WAs₂ (tungsten diarsenide) (#36), (010) surface, 5.9 Å thick layer by MS-B86bl => work function φ 4.85 eV
(112̄0) Hf₄C₂AsSe surface (#187), 8.5 Å thick layer by rVV10 => work function φ 4.02 eV
MgTi5N6 (C2/m), (010) surface, 4.5 Å film by HSE06 => work function φ 3.41 eV
(101) Ti₂Ge surface (#129), 9.7 Å thick layer by HSEsol => work function φ 3.04 eV